First-principles data

Gd<sub>2</sub>GeO<sub>5</sub> in Pnma, temperature: 300 K by r2SCAN meta-GGA -> median mean free path of heat-carrying phonons 78 nm, κ-weighted median phonon speed 2.9 km/s, median phonon scattering time for heat-carrying modes 24 ps
ZnCoF4 in P21/c, at 300 K by r²SCAN+U -> median mean free path of heat-carrying phonons 17 nm, κ-weighted median phonon speed 2.8 km/s, median phonon scattering time for heat-carrying modes 4.8 ps